First-principles data

r2SCAN+rVV10 predicts that a P atom (in Cl2P; bonded to 2 Cl, and to Ti of the surface) of reacted PCl3 (split into Cl2P (on Ti) and Cl (on Ti)) on clean (100)-oriented TiN surface (surface coverage 0.86 nm⁻²) (remark: other products may be lower) has a d_min(P–Cl) of 2.16 Å, a maximum bond distance r_max(P–Cl) of 2.19 Å, an adsorbate–surface P–Ti bond length of 2.63 Å and a perpendicular height above the outermost heavy atom of the adsorbate-free substrate of 2.5 Å.